DFT results

RPBE + defect scattering theory predicts that O$_{\mathrm{i}}$ in purple gold (Fm$\bar{3}$m, no. 225) (remark: not checked against measurements; spin-orbit coupling would change it) has a dilute-limit defect resistivity per at.% of 11.5 μΩ cm per at.%.